crystal  case  theory  remark  band position (harmonic approximation) [1/cm]
(101)-oriented alpha-cristobalite SiO2 with 4.9 Q3 Si-OH surface sites per nm²  band of the bend of OH bonded to C and Hf (the lower in wavenumber of 2 such; one mode per cell) at the reacting site after the step O-HfCl3* + glycol → O-HfCl2(OCH2CH2OH)* + HCl (earlier: HfCl4 binds at O-H and loses Cl as HCl), 1.6 nm² cell  rev-vdW-DF2  such values missed their lab check in r2SCAN+rVV10; the product may have lower forms; less sure, as it couples to atoms that were held  429